α-aluminum oxide (R-3c, rhombohedral), Mg substituting for Al adjacent to Mg substituting for Al, q = +1, S = 3/2, approximately C1 symmetry / DD-PBE0 on HSE06 geometries (remark: the ground state is unsure) / net spin on all the Al atoms: -0.05 electrons / net spin on all the Mg atoms: 0.01 electrons / net spin on all the O atoms: 3.04 electrons